{"formula": "Ruddlesden-Popper SrLa2Al2O7", "case": "N_O, Wyckoff 4e, x = 0, y = 0, z = 0.3", "xc": "r²SCAN with HSE06 band edges", "remark": "further charges may be stable", "transition level above valence band (+3/0) [eV]": 1.02, "transition level below conduction band (+3/0) [eV]": 3.35, "transition level above valence band (0/-1) [eV]": 1.89, "transition level below conduction band (0/-1) [eV]": 2.48}
{"formula": "La2ZnPtO6", "sg": "P21/c", "case": "Al on Zn's site", "xc": "HSE06 hybrid DFT", "transition level above valence band (+1/0) [eV]": 2.45, "transition level below conduction band (+1/0) [eV]": 0.90, "transition level above valence band (0/-1) [eV]": 2.59, "transition level below conduction band (0/-1) [eV]": 0.75}